Calculated properties

* hexagonal Pb4Rh3Co3Ba2 (P6/mmm), superlattice with a 2 + 2 repeat: PET-OMat-S (machine-learned potential) formation energy 0.1 eV/atom
* orthorhombic Co2Fe4SiGe (Pmn2_1), superlattice with a 2 + 2 repeat: PBEsol formation energy -0.3 eV/atom
* orthorhombic Sn2Rh (Cmce): LDA (remark: doubtful: it includes the strain energy of another functional's geometry) formation energy -0.5 eV/atom
* tetragonal GaCdNiCo2CuFe2 (P-4m2), superlattice with a 2 + 2 repeat: r²SCAN (remark: doubtful: it includes the strain energy of another functional's geometry) formation energy 0.0 eV/atom
* monoclinic BiCaSbO4 (C2/m), superlattice with a 2 + 2 repeat: PBEsol formation energy -1.8 eV/atom
* monoclinic Ni2Ti2SiGe (P2_1/m), superlattice with a 2 + 2 repeat: LDA (remark: doubtful: it includes the strain energy of another functional's geometry) formation energy -0.8 eV/atom
* Cs2BiSbTe4 (Pm), 1 + 1 superlattice: PET-OMat-S (machine-learned potential) formation energy -0.6 eV/atom
* Cu6InSn (P-6m2), 1 + 1 superlattice: SCAN+rVV10 (remark: doubtful: it includes the strain energy of another functional's geometry) formation energy 0.0 eV/atom
* trigonal InAlV4C2 (P-3m1), superlattice with a 2 + 2 repeat: vdW-DF (remark: doubtful: it includes the strain energy of another functional's geometry) formation energy -0.4 eV/atom
* Li2GeTe3 (Imm2): optB88-vdW (remark: doubtful: it includes the strain energy of another functional's geometry) formation energy -0.6 eV/atom
* rhombohedral BiRu3Ti2Sb (R3m), superlattice with a 1 + 1 repeat: BLYP (remark: doubtful: it includes the strain energy of another functional's geometry) formation energy -0.2 eV/atom
* tetragonal ZrHfSc2N4 (P4/mmm), superlattice with a 2 + 2 repeat: r²SCAN formation energy -2.2 eV/atom
* orthorhombic In3AsSb2 (F222): WC (remark: doubtful: it includes the strain energy of another functional's geometry) formation energy 0.0 eV/atom
* CoPdPt6Si2Ge2 (Pm), 1 + 1 superlattice: r²SCAN (remark: doubtful: it includes the strain energy of another functional's geometry) formation energy -0.5 eV/atom
* orthorhombic CdZnPt4Ca4 (Pmmn), superlattice with a 2 + 2 repeat: r2SCAN+SOC (remark: doubtful: it includes the strain energy of another functional's geometry) formation energy -0.9 eV/atom
* tetragonal CuFeNb4 (P4/mbm), superlattice with a 2 + 2 repeat: PBEsol formation energy 0.0 eV/atom
* orthorhombic NiCuCo2Mo4 (Pmm2), superlattice with a 2 + 2 repeat: PET-OMat-S (machine-learned potential) formation energy 0.1 eV/atom
* TiCo2AsP (P3m1), 1 + 1 superlattice: HSE06 (remark: doubtful: it includes the strain energy of another functional's geometry) formation energy -0.5 eV/atom
* trigonal Nb2C (P-3m1): LDA (remark: doubtful: it includes the strain energy of another functional's geometry) formation energy -0.5 eV/atom; vs experiment: Nb2C (phase not stated): formation enthalpy = -194.97 kJ/mol (298 K)
* MoPdCoNiGe2 (P4mm), 2 + 2 superlattice: r²SCAN formation energy -0.2 eV/atom
* orthorhombic CdMgBeSSe2 (Pmn2_1), superlattice with a 2 + 2 repeat: PBEsol formation energy -0.8 eV/atom
* trigonal Cu2SnIn (P-3m1), superlattice with a 4 + 4 repeat: optPBE-vdW (remark: doubtful: it includes the strain energy of another functional's geometry) formation energy 0.0 eV/atom
* tetragonal Ni2Pt4CoMnFe4 (P4mm), superlattice with a 2 + 2 repeat: PBEsol formation energy -0.1 eV/atom
* monoclinic SnPbCdZnK2Rb2 (Cm), superlattice with a 1 + 1 repeat: r²SCAN formation energy -0.2 eV/atom